formula, space group, theory, result
Mg3La, Fm-3m, DFT (r2SCAN), "longitudinal acoustic velocity (polycrystalline average) 4.791 km s⁻¹; speed of sound (shear waves, polycrystal) 2.917 km s⁻¹; Debye temperature ΘD from the average sound velocity 322.8 K"
InGaAlBP4, I-4, hybrid DFT (HSE06), calculated E_gap 1.80 eV
orthorhombic Mg2ZnO3 (magnesium zinc oxide), No. 71, DFT (r2SCAN), average high-frequency dielectric constant 3.508; directionally averaged long-wavelength refractive index 1.873
trigonal TaRu4CN4, No. 156, SevenNet-0 (machine-learned potential), lowest zone-center optical phonon frequency (negative if imaginary) -95.00 cm-1